Simulation summary

Crystal, Symmetry, System, Theory, Remark, Result
polar Pca2₁ phase of Hf0.5Zr0.5O2 with 3.12 cat.% La and F on 1.56% of anion sites, -, "cell relaxed to zero stress, single Zr16Hf15LaO63F SQS, all units switched together via the tetragonal structure", r2SCAN+rVV10, -, volume per cation at the transition state 33.98 Å^3; theoretical VBM–CBM gap (at the transition state) 4.78 eV
reaction Ru(MeCp)2* → Ru(cyclo[C(CH2)CHCHCHCH])(MeCp)* + H* on Ru(0001) precovered with 1.3 (MeCp) per nm², -, supercell area of 1.59 nm², rev-vdW-DF2, this method missed its lab check on clean surfaces' barriers; any barrier to entering the layer is left out, "apparent activation barrier, referenced to the gas-phase reactant -0.36 eV"
corundum (Al2O3), -, "Ni dopant on an Al site (Ni_Al), overall spin moment 1 μB when the defect charge is 0, 2 μB when it is -1", r²SCAN, this method missed its lab check, (0/-1) thermodynamic transition level above the valence band edge 1.89 eV; (0/-1) thermodynamic transition level below the conduction band edge 5.26 eV
bare β-Si3N4 (0001) surface, -, "C atom (bonded to H, 2 C and Zr) of intact adsorbed ZrCp(NMe2)3, coverage 0.67 × 10¹⁴ cm⁻²", HSE06 ΔSCF on r2SCAN+rVV10 geometries, "its lab check passed, but had no case like this; the surface is metastable, as it has a lower form; partly dissociated, with a bond stretched by over 18%", "C 1s binding energy (referenced to the vacuum level of the adsorbate-free surface, calibrated to one measured line) 289.23 eV"
N_O near the interface of the SiO2-capped polar faces of Al0.25Ga0.75N, -, "1.1 Å into a-SiO2 from interface 1, where SiO2 meets the metal-polar (0001) face of Al0.25Ga0.75N, neighbours: 1 Al, 1 Si", TASK, one site in one model; one charge is only metastable; the same calculation in HSE06 missed its lab check, Fermi level position above the Al0.25Ga0.75N VBM where the stable charge state changes between +3 and +2 -0.70 eV
amorphous Ga-Zn-O with Ga:Zn = 1:1, -, "O atom (bonded to 1 Ga and 2 Zn; 2.98 Å from the defect) at interstitial H (charge -1; as H on metal; nearest metals Zn at 1.7 Å, Zn at 1.7 Å, Zn at 2.8 Å, Zn at 3.1 Å and Ga at 3.2 Å)", r²SCAN, "not checked against measurements; a learned potential made the glass; usually not the lowest form at this charge; without the cell's charged background, about 0.2 eV higher per unit of positive charge; with the core hole its sign may differ", "O 1s binding energy shift in the initial-state approximation, relative to the O mean in the pristine film -0.28 eV; initial-state O 1s core-level binding energy shift relative to the same atom in the defect-free structure -0.07 eV"
amorphous In-Ga-O with In:Ga = 2:1, -, "O atom (bonded to 1 In and 3 Ga; to 1 In and 2 Ga without the defect; 3.24 Å from the defect) at an O vacancy holding one H (charge -1; as H on metal; the missing O was bonded to 2 In and 1 Ga; nearest metals Ga at 1.5 Å, In at 2.0 Å, In at 2.6 Å, In at 3.2 Å and Ga at 3.2 Å)", r²SCAN, "not checked against measurements; a learned potential made the glass; it may ionize in a larger cell; metals trap two of the electrons, and in HSE06 such forms are almost never as stable as charge +1; without the cell's charged background, about 0.2 eV higher per unit of positive charge; with the core hole its sign may differ", "O 1s binding energy shift in the initial-state approximation, relative to the O mean in the pristine film 0.03 eV; initial-state O 1s core-level binding energy shift relative to the same atom in the defect-free structure -0.24 eV"
reaction Rh(acac)(cod)* → Rh(CH3C(O)CHC(CH2)O)(cod)* + H* on Rh(211) precovered with 5.6 Al per nm², -, "1.78 nm² cell, acac: acetylacetonate, cod: 1,5-cyclooctadiene", rev-vdW-DF2, this method missed its lab check on clean surfaces' barriers; it may split as it lands, activation energy from the adsorbed reactant 0.53 eV
cubic CaF2, -, "Ga interstitial (Ga_i), minimum-energy geometry along the jump path", r²SCAN, a rival form or path lies close; not checked against measurements, "triply degenerate eigenvalue of the elastic dipole tensor (q = +1, E_F = E_v, > 0 for dilatation of the crystal) 11.5 eV"
nitrogen vacancy (V_N) close to the interface between amorphous Al2O3 and amorphous Si3N4, -, "a-Si3N4 side, 3.1 Å from interface 2, site with 3 Si nearest neighbors", HSE06, one site in one model; the glass itself may hold the carrier; not converged with the cell's size; this method missed its lab check; includes rebonding, "mass-weighted atomic displacement on charge capture or emission, ΔQ (+3/+1) 7.5 amu^½ Å"
bare GaN(10-10), -, "N atom (bonded to 2 C and Sn, and to Ga of the surface; one of 2 alike) of intact adsorbed Sn(NMe2)4, coverage 1.01 per nm²", HSE06 ΔSCF on r2SCAN+rVV10 geometries, "its lab check passed, but had no case like this", "N 1s binding energy (referenced to the vacuum level of the adsorbate-free surface, calibrated to one measured line) 403.56 eV; ΔE_B(N 1s) relative to the substrate line 1.77 eV"
ordered In0.5Al0.5P, P-4m2, Nb dopant on an Al site (Nb_Al), r2SCAN with HSE06 band edges, -, upper limit of the stable charge-state range 2 e; lower limit of the stable charge states -1 e
TaN, Fm-3m, "free-standing 1.76 nm thick (100) film, 8 atomic layers, 300 K, current along [011]", PBEsol + non-self-consistent spin-orbit coupling on rescaled r2SCAN geometries, not checked against measurements, ballistic Landauer conductance per unit width at μ − E_F = -0.2 eV 26.9 G₀/nm; ballistic Landauer conductance per unit width at μ − E_F = -0.1 eV 26.6 G₀/nm; ballistic Landauer conductance per unit width at μ − E_F = +0.1 eV 27.1 G₀/nm; ballistic Landauer conductance per unit width at μ − E_F = +0.2 eV 27.0 G₀/nm
amorphous In-Ga-Zn oxide (In:Ga:Zn = 2:1:2), -, "O atom (bonded to 2 In, 1 Ga and 1 Zn; 3.59 Å from the defect) at an O vacancy (charge +2; the missing O was bonded to 2 In, 1 Ga and 1 Zn; nearest metals Ga at 1.6 Å, Zn at 2.1 Å, In at 2.6 Å, In at 2.8 Å and Zn at 3.4 Å)", HSE06 on r2SCAN geometries, such values missed their lab check; a learned potential made the glass, C_Q(¹⁷O) 2.69 MHz
second transition state (TS2) on the pathway in which OH⁻ attacks In(OH)2(H2O)-AsH2 (a cluster representing InAs) in water and breaks its In–As bond, -, "6 further explicit waters, etchant at 1 mol/L, hydrolysis; at this point: H transfer", B3LYP-D4/C-PCM, -, interatomic distance r(In-As) for the bond to the departing group 4.301 Å; imaginary frequency (absolute value) 1252 1/cm
near-interface interstitial H atom in the Al2SiO5-on-GaN(0001) stack, -, "5.1 Å from interface 2 toward the GaN bulk, N-polar GaN(000-1) in contact with Al2SiO5, +1 charge state bonded to 1 N, -1 charge state bonded to 3 Ga", HSE06, one site in one model; shallow levels aren't counted, "most stable defect charge state with the Fermi energy at the valence-band maximum of GaN 1 e; favored charge state under n-type-limit conditions, E_F = E_C of GaN -1 e"